Cs3Pt2O4 [Cmcm] by r²SCAN → effective mass of electrons along the crystallographic c axis 7.3 m_e, a-axis electron effective mass 16 m_e, electron m* (∥ b) 34 m_e
C4H8MnN2O6 [C2/c] by r2SCAN+U+rVV10 → electron m* (∥ b) 7.8 m_e, effective electron mass at 4° to the a direction 7.9 m_e, electron effective mass at 4° from the normal to the ab plane 15 m_e
PtSnO4 [Cmmm, orthorhombic] by r²SCAN → a-axis electron effective mass 0.19 m_e, electron m* (∥ b) 0.40 m_e, effective mass of electrons along the crystallographic c axis 0.41 m_e
SrPb5S6 [C2/m, monoclinic] by r2SCAN+rVV10 → m_e* (15° from [10−1]) 0.21 m_e, electron m* (∥ b) 0.25 m_e, m_e* (15° from [101]) 0.35 m_e
K2NaAlSb2 [Ibam, orthorhombic] by r2SCAN+rVV10 → effective mass of electrons along the crystallographic c axis 0.54 m_e, a-axis electron effective mass 0.68 m_e, electron m* (∥ b) 0.77 m_e
CsFe2PdBr8 [P1, triclinic] by r2SCAN+U+rVV10 → [1−10]-direction electron mass 0.76 m_e, effective mass of electrons along the crystallographic c axis 7.9 m_e
KMg2FeAlSi3O12 [P1, triclinic] by r2SCAN+U → conduction-band effective mass at 16° to the b direction 14 m_e, m_n* at 18° to the bc-plane normal 24 m_e
Rb4LiI5 [R-3m] by r2SCAN+rVV10 → ab-plane effective electron mass 0.35 m_e, effective mass of electrons along the crystallographic c axis 0.32 m_e
RbBO2 [R-3c, rhombohedral] by r²SCAN → ab-plane effective electron mass 0.64 m_e, effective mass of electrons along the crystallographic c axis 0.41 m_e
YBi7Ti6O24 [P1] by r²SCAN → electron m* (∥ b) 0.87 m_e, a-axis electron effective mass 0.92 m_e
K3PdSc2O6 [C2/m] by r²SCAN → a-axis electron effective mass 12 m_e, electron m* (∥ b) 20 m_e
Cd3MnCl8 [R-3m, rhombohedral] by r2SCAN+U+rVV10 → ab-plane effective electron mass 0.39 m_e, effective mass of electrons along the crystallographic c axis 0.47 m_e
CsAc(SO4)2 [P21/m, monoclinic] by r²SCAN → electron m* (∥ b) 0.50 m_e, m_n* at 7° to the bc-plane normal 0.51 m_e, electron m* at 7° relative to the c axis 0.52 m_e
C12H15ClN4O3 [P-1, triclinic] by r2SCAN+rVV10 → m_n* at 19° to the bc-plane normal 6.6 m_e, m_e* (8° from [1−11]) 10 m_e
BaNiF6 [R-3m, rhombohedral] by r2SCAN+U → ab-plane effective electron mass 4.0 m_e, effective mass of electrons along the crystallographic c axis 3.3 m_e
KMnFeCl6 [P312, trigonal] by r2SCAN+U+rVV10 → ab-plane effective electron mass 23 m_e, effective mass of electrons along the crystallographic c axis 45 m_e
BaCN2 [P3121, trigonal] by r²SCAN → ab-plane effective electron mass 0.70 m_e, effective mass of electrons along the crystallographic c axis 0.78 m_e
KHoS2 [R-3m, rhombohedral] by r2SCAN+rVV10 → ab-plane effective electron mass 0.48 m_e, effective mass of electrons along the crystallographic c axis 0.70 m_e
LaCr(PO4)2 [P-3, trigonal] by r2SCAN+U → ab-plane effective electron mass 13 m_e, effective mass of electrons along the crystallographic c axis 6.7 m_e
TlMoBr6 [P-1] by r2SCAN+U+rVV10 → m_e* (28° from [1−10]) 0.77 m_e, m_e* (18° from [110]) 1.2 m_e, m_e* (5° from [10−1]) 1.2 m_e
C7HClKNO4 [P21/c] by r2SCAN+rVV10 → m_e* (12° from [101]) 2.3 m_e, m_e* (14° from [10−1]) 9.6 m_e, electron m* (∥ b) 23 m_e
beta-SrHfS3 by r²SCAN → electron m* (∥ b) 0.35 m_e, a-axis electron effective mass 0.51 m_e, effective mass of electrons along the crystallographic c axis 0.58 m_e
Hg5O4Br2 [Ibam] by r²SCAN → a-axis electron effective mass 0.22 m_e, effective mass of electrons along the crystallographic c axis 0.23 m_e, electron m* (∥ b) 0.29 m_e
Rb3Ag2MgF9 [P-3m1, trigonal] by r²SCAN → ab-plane effective electron mass 1.9 m_e, effective mass of electrons along the crystallographic c axis 6.8 m_e